Computed values

1. Si in Fd-3m, brittle cleavage along a (111) sheet of Ge solutes occupying Si lattice sites, 1.95 Ge atoms/nm² (1 per 4 primitive surface cells), charge-neutral supercell, cleaved between atomic layers 2.36 Å apart: r2SCAN (remark: not checked against measurements) change in the work of rigid separation from the pure host value, per germanium atom -0.16 eV, critical cleavage stress σ_c for rigid separation 21.9 GPa, peak traction change Δσ_max/σ_max,0 relative to the pure crystal -1.6 %
2. Ag in Fm-3m, brittle cleavage along a (111) sheet of Ge solutes occupying Ag lattice sites, 3.42 Ge atoms/nm² (1 per 4 primitive surface cells), charge-neutral supercell, cleaved between atomic layers 2.37 Å apart: r2SCAN (remark: not checked against measurements) change in the work of rigid separation from the pure host value, per germanium atom -0.37 eV, critical cleavage stress σ_c for rigid separation 11.0 GPa, peak traction change Δσ_max/σ_max,0 relative to the pure crystal -10.0 %
3. Cu in Fm-3m, brittle cleavage along a (111) sheet of Ge solutes occupying Cu lattice sites, 4.52 Ge atoms/nm² (1 per 4 primitive surface cells), charge-neutral supercell, cleaved between atomic layers 2.06 Å apart: PBEsol on rescaled r²SCAN geometries (remark: not checked against measurements) change in the work of rigid separation from the pure host value, per germanium atom -0.77 eV, ideal cleavage strength (rigid separation, estimated at the opening where the r2SCAN stress peaks) 20.4 GPa, relative change in peak traction compared with the pure crystal, estimated at the r2SCAN peak opening -13.9 %